r2SCAN+rVV10 gives the N2H4 adsorption complex on clean Ta(110) (adsorbed without dissociation, 0.81/nm²) a shortest bond from adsorbate N to surface Ta of 2.34 Å, a largest change in N-N bond length on adsorption of 0.028 Å and a largest change in N-H bond length on adsorption of 0.009 Å.